At the AM05 level, monoclinic NbMoWTiO8 (space group Pm) shows a V/N of 11.1 A^3/atom.

At the rev-vdW-DF2 level, trigonal SnSeTe (space group P3m1) shows a V/N of 27.9 A^3/atom.

At the rVV10 level, hexagonal MoSeTe (space group P-6m2) (-3% (0001) biaxial strain) shows a V/N of 22.8 A^3/atom.

At the SevenNet-0+D3(BJ) (machine-learned potential) level, rhombohedral zinc tin nitride (space group R3m) shows a V/N of 13.7 A^3/atom.